{"formula": "Y5SiS4(110) surface", "sg": "#87", "xc": "r2SCAN", "work function [eV]": 2.21}
{"formula": "β-Mn-type W3Al2C(310) surface", "xc": "r2SCAN", "work function [eV]": 4.39}
{"formula": "Zr3Al2O(211) surface", "sg": "#213", "xc": "r2SCAN", "work function [eV]": 3.41}
{"formula": "Zr3Ge2(221) surface", "sg": "#127", "xc": "r2SCAN", "work function [eV]": 3.88}
{"formula": "Mn2In2Ge(01-12) surface", "sg": "#164", "xc": "r2SCAN", "work function [eV]": 4.15}
{"formula": "cobalt digermanide (CoGe2)", "sg": "#64", "case": "(111)-oriented surface, non-spin-polarized", "xc": "r2SCAN", "work function [eV]": 4.63}
{"formula": "Ti2NbBi(211) surface", "sg": "#131", "xc": "r2SCAN", "work function [eV]": 3.66}
{"formula": "ZrFeSi(101) surface", "sg": "#62", "xc": "r2SCAN", "work function [eV]": 3.52}